Simulation summary

crystal  system  method  remark  smallest-magnitude principal value of the ²⁷Al hyperfine tensor [MHz]  principal ²⁷Al hyperfine coupling of second-largest magnitude [MHz]  ²⁷Al principal hyperfine constant A_ii (largest in magnitude) [MHz]
AlN (aluminum nitride)  tin incorporated on the aluminum sublattice (SnAl), charge 0, spin 1/2, about Cs symmetry, nucleus: Al with 4 N at 1.88 to 1.89 Å, 3.06 Å from the atom with the most spin, mean of 2 alike  HSE06  this charge is never the stable one; the isotropic part lacks core polarization  -7.49  -8.06  -8.54